SevenNet-l3i5 (machine-learned potential) gives orthorhombic Ti2SeS (space group Pmm2, no. 25) (+2.4% (010) biaxial strain) a strain energy of 13.19 meV per atom and an average in-plane stress (σxx + σyy)/2 (tensile > 0) of 5.297 GPa.

PET-OMat-S (machine-learned potential) predicts that orthorhombic Ru3RhCo2Al6 (space group Cmmm, no. 65) (ε_biax = +1.6% in the (001) plane, all other strains zero) has a strain energy of 8.685 meV per atom and an average in-plane stress (σxx + σyy)/2 (tensile > 0) of 6.477 GPa.

LDA gives CaMoS2Cl (space group I-4m2) (+3% uniaxial strain along [100]) (remark: doubtful) a strain energy of 4.464 meV per atom.

LDA gives 4H-GeC (space group P63mc) (+1% biaxial strain in the (0001) plane) a strain energy of 3.689 meV per atom and an average in-plane stress (σxx + σyy)/2 (tensile > 0) of 5.073 GPa.